DFT results

## Ni-Pd-In compound Ni3PdIn8 (Pm-3m)
r2SCAN meta-GGA results
lowest zone-centre optic mode frequency (negative when imaginary): 74.61 cm⁻¹

## In5As4Sb (R3m)
GGA-PBEsol results
lowest zone-centre optic mode frequency (negative when imaginary): 26.81 cm⁻¹

## Ti-Mo-Cu-Ni compound Ti6Mo2Cu3Ni (I4mm)
MS-B86bl results
remark: doubtful: it includes the strain energy of another functional's geometry
mixing energy relative to Ti3MoCu2 and Ti3MoNi2 in the P4/mmm structure: 2.965 meV/atom

## tantalum digermanide (TaGe2) (P6422), in the TaSi2 lattice
r2SCAN meta-GGA results
remark: without LO-TO splitting
top zone-centre optical mode: 294 cm⁻¹

## PtNO2F6 (Cmmm), at 3 GPa
r2SCAN+D3(BJ) results
lowest zone-centre optic mode frequency (negative when imaginary): -203.7 cm⁻¹

## ordered FrTlI1.5Br0.5 (Pm)
GGA-PBEsol results
remark: without LO-TO splitting
top zone-centre optical mode: 73 cm⁻¹

## TiSi (P4/mmm)
GAM results
calculated energy gap: 0.0 eV
measured: TiSi (Pnma): band gap = 0 eV (metallic, no gap)

## NbPt3 (Pm-3m), on the lattice of NbIr3
r2SCAN meta-GGA results
calculated energy gap: 0.0 eV

## Ti-Ru compound TiRu (Cmmm)
GGA-PBEsol results
density: 8.639 g cm⁻³
⟨dNN⟩: 2.533 Å
unit-cell parameter a: 3.062 Å
lattice parameter b: 4.634 Å
c: 4.035 Å
mean distance d_avg of the 12 nearest atoms from the Ti site: 2.792 Å

## Ba5Ta4O15 (P-3m1), +3% biaxial strain in the (0001) plane
r2SCAN meta-GGA results
calculated energy gap: 3.4 eV
measured: unstrained Ba5Ta4O15 (layered perovskite type, P-3m1): band gap = 3.9 eV (powder)

## CdHgS2 (C2)
SCAN+rVV10 results
remark: doubtful: it includes the strain energy of another functional's geometry
mixing energy relative to HgS and CdS in the P3221 structure: 23.04 meV/atom

## sodium bisulfide (NaHS) (I4/m), under biaxial strain of +2.4% in the (001) plane
GW (G0W0@r2SCAN) results
calculated direct gap Eg,dir: 5.066 eV